DFT results

IrHgF6 (space group No. 148) was studied in optB86b-vdW, where its average DOS within approximately ±0.2 eV of the Fermi level equals 0.771 states/eV per atom, its spin polarization near the Fermi level equals -95.66 % and its max. atomic spin moment ms equals 0.693 μB.
Fe3Al (space group Fm-3m) was studied in DFT (PBEsol), where its average DOS within approximately ±0.2 eV of the Fermi level equals 0.889 states/eV per atom, its average Fermi velocity equals 2.393 10⁵ m/s, its spin polarization near the Fermi level equals -36.13 %, its max. atomic spin moment ms equals 2.307 μB, its MAE (positive for easy axis) equals 0.000 meV atom⁻¹ and its Ku equals 0.000 MJ/m³. As measured, Fe3Al (Fm-3m) has an ordered moment of 1.46 μB (D03, for Fe, Fe1 site) and a magnetic anisotropy constant of -0.019 MJ/m³ (Fe3Al-type ordered, 80 K, K1, annealed, ordered).
Al4CoRh2Ru (space group No. 166) was studied in DFT (PBEsol), where its average DOS within approximately ±0.2 eV of the Fermi level equals 0.192 states/eV per atom.
PdTeI2 (space group No. 11) (sheared by +2.25% between the [100] and [010] axes) was studied in v2-sregTM (remark: doubtful: this method may have relaxed the cell to another structure than the given one), where its average DOS within approximately ±0.2 eV of the Fermi level equals 0.081 states/eV per atom.
BiSnGa (space group No. 107) ((100) plane strained biaxially by +0.5%) was studied in HSE06 hybrid DFT, where its average DOS within approximately ±0.2 eV of the Fermi level equals 0.392 states/eV per atom, its average Fermi velocity equals 13.11 10⁵ m/s, its ΔE vs. the undeformed cell equals 0.253 meV atom⁻¹ and its average in-plane stress (tensile positive) equals 0.458 GPa.
Within HSE03, InBa2SbP (space group No. 11) (2 GPa) is found to have an average DOS within approximately ±0.2 eV of the Fermi level of 0.414 states/eV per atom.
MoTaS2Te2 (space group No. 160) was studied in DFT-LDA, where its average DOS within approximately ±0.2 eV of the Fermi level equals 0.572 states/eV per atom.
MoNi2Ge2Si4 (space group No. 21) was studied in r2SCAN meta-GGA, where its average DOS within approximately ±0.2 eV of the Fermi level equals 0.531 states/eV per atom.
Sn4AuPd (space group No. 123) was studied in HSEsol, where its average DOS within approximately ±0.2 eV of the Fermi level equals 0.313 states/eV per atom.
Cu3Co2 (space group No. 166) was studied in rVV10, where its average DOS within approximately ±0.2 eV of the Fermi level equals 0.556 states/eV per atom, its spin polarization near the Fermi level equals -41.32 % and its max. atomic spin moment ms equals 1.659 μB.
Within TASK, Ca2VO4 (space group I4/mmm) is found to have an average DOS within approximately ±0.2 eV of the Fermi level of 0.235 states/eV per atom, a spin polarization near the Fermi level of 99.95 % and a max. atomic spin moment ms of 1.067 μB.
Within DFT-LDA, AlMnNb (space group No. 194) (at the lattice parameters of NbMnGa) is found to have an average DOS within approximately ±0.2 eV of the Fermi level of 0.793 states/eV per atom, a spin polarization near the Fermi level of -32.88 %, a max. atomic spin moment ms of 1.958 μB, a MAE (positive for easy axis) of 0.027 meV atom⁻¹, a Ku of 0.311 MJ/m³ and a μ_orb of the most magnetic element of 0.044 μB.
Within HSE06 hybrid DFT, MnNi7 (space group P-6m2) is found to have an average DOS within approximately ±0.2 eV of the Fermi level of 0.350 states/eV per atom, a spin polarization near the Fermi level of -44.44 % and a max. atomic spin moment ms of 3.932 μB.
CuS (space group No. 12) was studied in rSCAN, where its average DOS within approximately ±0.2 eV of the Fermi level equals 0.345 states/eV per atom and its average Fermi velocity equals 4.848 10⁵ m/s.
Within r2SCAN meta-GGA, PtCuPTe2 (space group Cmc21) (+2% biaxial strain in the (100) plane) is found to have an average DOS within approximately ±0.2 eV of the Fermi level of 0.251 states/eV per atom, a ΔE vs. the undeformed cell of 8.367 meV atom⁻¹ and an average in-plane stress (tensile positive) of 2.998 GPa.
Within r2SCAN meta-GGA, HfPdNi2Si4 (space group Pm) is found to have an average DOS within approximately ±0.2 eV of the Fermi level of 0.415 states/eV per atom.